Computed values

- CrLa2O6 [C2/c], hole carriers: r2SCAN + SOC 300 K Seebeck coefficient when doped to 1e+18 carriers per cubic centimeter 779 μV/K, 300 K Seebeck coefficient when doped to 1e+19 carriers per cubic centimeter 581 μV/K, 300 K Seebeck coefficient when doped to 1e+20 carriers per cubic centimeter 383 μV/K, 300 K Seebeck coefficient when doped to 1e+21 carriers per cubic centimeter 189 μV/K